With DFT (r2SCAN), we obtain for La2NiIr4Ga3 (P-4m2) a mean Bader effective charge QB of La of 1.66 e, a mean Bader effective charge QB of Ni of 0.04 e, a mean Bader effective charge QB of Ir of -1.17 e and a mean Bader effective charge QB of Ga of 0.44 e.
Calculations on K2TeOF4 (Cmcm, #63) with DFT (r2SCAN) yield an E above hull of 9 meV per atom, a crystal binding energy relative to isolated atoms of 3.74 eV atom⁻¹, a mass density of 3.53 g/cm3 and a DFT+SOC formation energy of -2.438 eV atom⁻¹.
Calculations on FeMg2BiO6 (R3, #146) with r²SCAN+U yield a mean Bader effective charge QB of Bi of 2.55 e, a mean Bader effective charge QB of Mg of 1.76 e, a mean Bader effective charge QB of Fe of 1.95 e and a mean Bader effective charge QB of O of -1.33 e.
Calculations on GaPtPdNi (F-43m, #216) with DFT (r2SCAN) yield an occupation n_3d per Ni atom of 8.9, a centre of gravity of the occupied Ni 3d states with respect to the Fermi energy of -1.37 eV, an occupation n_4d per Pd atom of 9.3, a centre of gravity of the occupied Pd 4d states with respect to the Fermi energy of -3.47 eV, an occupation n_5d per Pt atom of 9.0 and a centre of gravity of the occupied Pt 5d states with respect to the Fermi energy of -3.78 eV.
Calculations on MgTmNaCl6 (P-31c, #163) with r²SCAN+rVV10 yield an average electron effective mass of 2.50 mₑ.
With r²SCAN+rVV10, we obtain for Sn2AgTlCl6 (P1, #1) an EFG Vzz (Tl) of 4.76 ×10²¹ V/m², an EFG asymmetry (Tl) of 0.93, an EFG Vzz (Ag) of 6.58 ×10²¹ V/m² and an EFG asymmetry (Ag) of 0.16.
Calculations on Ga4Au2Sr3 (C2/m, #12) with DFT (r2SCAN) yield a G of 17.3 GPa, an elastic modulus of 45.1 GPa, a Poisson's ratio of 0.31, a mass density of 6.80 g/cm3, a bulk modulus (K) of 24.0 GPa and an elastic anisotropy index Aᵁ of 11.
Calculations on MgAl (Cmcm) with DFT (r2SCAN) yield a reflectance at a wavelength of 450 nm of 84 %, a reflectance at a wavelength of 550 nm of 84 %, a reflectance at a wavelength of 633 nm of 84 % and a reflectance at a wavelength of 650 nm of 84 %.